First-principles data

We ran PBEsol on SrB2C2 [I4/mcm] and found that its theoretical smallest direct gap is 0.514 eV. We ran r2SCAN on a (11-20)-oriented surface of Ga2Al2NP3 [R3m] (9.2 Å film) and found that its EA is 4.0 eV. We ran HSE06 on YInN2 [Pmmm] (remark: doubtful) and found that its hole eff. mass (directional harmonic avg.) is 0.455 m_0. When a neutral vanadium interstitial in Ta2NbVO10 [Amm2] (28-atom cell) is calculated with HSE06 (remark: doubtful), the highest spin moment of any atom is 1.565 μ_B. We ran LAK on substitutional Cd on the Mg site (Cd_Mg) (8-fold site) in Mg5Au3 [P63/mcm] (1 in 20) (remark: doubtful: it includes the strain energy of another functional's geometry) and found that its substitution energy is 0.5 eV. We ran optB86b-vdW on the (110) surface of LiInF3 [P-1] (8.8 Å film) and found that its work function Φ is 5.4 eV. We ran HSE06 on Pb3CdSn2Se6 [P1] and found that its lattice parameter a is 4.277 Å, its b is 7.450 Å and its c-axis length is 11.37 Å. We ran M06-SX on substitutional S on the O site (S_O) in copper aluminate spinel (1 in 16) (remark: doubtful) and found that its net spin magnetisation per cell is 2 μ_B and its highest spin moment of any atom is 0.867 μ_B. When substitutional Sn on the Ga site (Sn_Ga) in D03 Fe3Ga [Fm-3m] (25% Sn) is calculated with LDA (VWN), the N(E) within ~0.4 eV of EF is 1.024 states/eV per atom, the spin polarisation in the vicinity of the Fermi level is -34.27 %, the net spin magnetisation per cell is 24.49 μ_B and the highest spin moment of any atom is 2.515 μ_B. We ran r2SCAN on the (100) surface of LiEuO2 [Pnma] (5.6 Å film) and found that its EA is 3.8 eV. When substitutional Cl on the S site (Cl_S) (site 1 of 2) in Cu2CdSiS3Se [Cm] (1 in 12) is calculated with PBEsol (remark: doubtful), the substitution energy is 1.4 eV. When a neutral vacant Te site (Va_Te) (site 2 of 3) in MgSn4Te5 [C2/m] (30-atom cell) is calculated with vdW-DF, the theoretical occupied-unoccupied gap is 0.152 eV. We ran r2SCAN+SOC on a (100)-oriented surface of Pu (plutonium) [Fddd] (9.6 Å film) (remark: doubtful: it includes the strain energy of another functional's geometry) and found that its surface formation energy is 1.9 J/m2. When the (010) surface of YAsSe [Pnma] (3.9 Å film) is calculated with mTASK, the EA is 4.3 eV. We ran r2SCAN on CaLaCo4As4 [P4/mmm] and found that its magnetic moment per atom is 0.4 Bohr magnetons per atom. When substitutional S on the Se site (S_Se) (6-fold site) in As8Se3 [R-3m] (1 in 12) is calculated with r2SCAN+D3(BJ), the substitution energy is -0.1 eV.